Computed values

PET-OMat-S+D3(BJ) (machine-learned potential) run on Ca2TiGeN4 in I-4, #82, -3% biaxial strain parallel to (001) finished: strain energy Es = 5.472 meV per atom, mean in-plane stress (negative in compression) = -2.050 GPa